Crystal, Case, Functional, Remark, IAO-derived net atomic charge q(Si) in the ground state [e]
orthorhombic Hf0.5Zr0.5O2(100) film on an amorphous SiO2 substrate, Si atom (bonded to 3 O at 1.61 to 1.65 Å and 1 Si at 2.38 Å; 1.4 Å from the defect's centre; 5.1 Å into the amorphous SiO2 from the interface) at an O vacancy (charge 0; 5.7 Å into the amorphous SiO2 from the interface) in a stack, HSE06 hybrid DFT, one small model of the interface; the alloy is an ordered stand-in, 1.39
SiO2/Si3N4 stack, Si atom (bonded to 3 O at 1.61 to 1.65 Å and 1 Si at 2.43 Å; 1.3 Å from the defect's centre; 5.3 Å into the amorphous SiO2 from the other interface) at an O vacancy (charge 0; 5.2 Å into the amorphous SiO2 from the interface) in a stack, HSE06 hybrid DFT, one small model of the interface, 1.39
amorphous Al2O3 on an amorphous SiO2 substrate, Si atom (bonded to 1 H at 1.46 Å and 3 O at 1.59 to 1.69 Å; bonded to the added H; 0.1 Å into the amorphous Al2O3 from the interface) at an O vacancy with added 2 H (charge +2; 0.4 Å into the amorphous Al2O3 from the interface) in a stack, HSE06 hybrid DFT, one small model of the interface; includes a wider rearrangement of the stack, 1.55
coherent Si0.75Ge0.25/Si(001) heterostructure with Si0.75Ge0.25 strained to the substrate, Si atom (bonded to 3 Si at 2.35 Å and 1 Ge at 2.39 Å; 2.4 Å from the defect's centre; 7.6 Å into the Si0.75Ge0.25 from the other interface) at interstitial H (charge -1; 7.8 Å into the Si0.75Ge0.25 from the interface) in a stack, HSE06 hybrid DFT, one small model of the interface, 0.05
SiO2-on-silicon system with (001) substrate orientation, "Si atom (bonded to 1 Br at 2.22 Å and 3 Si at 2.32 to 2.40 Å; bonded to the added Br; 0.9 Å into the Si from the interface) at a Si dangling bond (backed by three Si, a model of the Pb1 centre) with added Br (charge 0; at the interface) in a stack", HSE06 hybrid DFT, one small model of the interface, 0.12
Si3N4 on the polar faces of Al0.25Ga0.75N, Si atom (bonded to 3 N at 1.73 to 1.78 Å and 1 Si at 2.44 Å; 1.4 Å from the defect's centre; 4.8 Å into the amorphous Si3N4 from the interface at the N face (000-1) of Al0.25Ga0.75N) at an N vacancy (charge +1; 5.3 Å into the amorphous Si3N4 from the interface at the N face (000-1) of Al0.25Ga0.75N) in a stack, HSE06 hybrid DFT, one small model of the interface; includes a wider rearrangement of the stack, 1.13
Si2N2O on Si(001), Si atom (bonded to 4 N at 1.69 to 1.89 Å; 2.8 Å from the defect's centre; 0.9 Å into the amorphous Si2N2O from the interface) at an N vacancy (charge +1; 3.2 Å into the amorphous Si2N2O from the interface) in a stack, HSE06 hybrid DFT, one small model of the interface, 1.46
SiO2 on the polar planes of SiC (4H polytype), Si atom (bonded to 4 C at 1.74 to 1.90 Å; 2.8 Å from the defect's centre; 3.7 Å into the 4H-SiC from the interface at the Si face (0001) of 4H-SiC) at a Si vacancy (charge +1; spin moment 1 μB; 5.8 Å into the 4H-SiC from the interface at the Si face (0001) of 4H-SiC) in a stack, HSE06 hybrid DFT, one small model of the interface; atoms move off their sites, 1.06